When the (10-1) surface of pseudowollastonite-type SrGeO3 (C2/c, no. 15) is calculated with band alignment (HSE06, as a correction to r2SCAN), the conduction-band discontinuity ΔEC with respect to GaN (HSE06 hybrid functional) is 0.37 eV, the hole barrier height Φh from GaN (HSE06) is 1.72 eV and the HSE06 barrier min(Φe, Φh) for injection from GaN at the most stable surface is 0.37 eV.
When the (10-2) surface of monoclinic U2V2O11 (P21/c, no. 14) is calculated with band alignment (HSE06, as a correction to r2SCAN) (remark: about 1.0 eV less on a face of like energy), the conduction-band discontinuity ΔEC with respect to GaN (HSE06 hybrid functional) is -1.04 eV and the HSE06 barrier min(Φe, Φh) for injection from GaN at the most stable surface is -1.04 eV.
When the (10-10) surface of hexagonal La2Si3O9 (P63/m, no. 176) is calculated with band alignment (HSE06, as a correction to r2SCAN), the conduction-band discontinuity ΔEC with respect to GaN (HSE06 hybrid functional) is 1.81 eV, the hole barrier height Φh from GaN (HSE06) is 1.25 eV and the HSE06 barrier min(Φe, Φh) for injection from GaN at the most stable surface is 1.25 eV.
When the (10-1) surface of two-layer pseudowollastonite (CaSiO3) is calculated with band alignment (HSE06, as a correction to r2SCAN), the conduction-band discontinuity ΔEC with respect to GaN (HSE06 hybrid functional) is 1.19 eV, the hole barrier height Φh from GaN (HSE06) is 2.15 eV and the HSE06 barrier min(Φe, Φh) for injection from GaN at the most stable surface is 1.19 eV.
We ran band alignment (HSE06, as a correction to r2SCAN) on the (12-1) surface of monoclinic LaY3Sc4O12 (Pm, no. 6) and found that its conduction-band discontinuity ΔEC with respect to GaN (HSE06 hybrid functional) is 2.12 eV, its hole barrier height Φh from GaN (HSE06) is 0.87 eV and its HSE06 barrier min(Φe, Φh) for injection from GaN at the most stable surface is 0.87 eV.